HSE06 hybrid DFT predicts that AgCu2AsSe2S2 (space group Fmm2) (remark: doubtful: it includes the strain energy of another functional's geometry) has an energy relative to the composition-weighted average of AgCu2AsS4 and AgCu2AsSe4 in their I-42m forms of 5.452 meV per atom.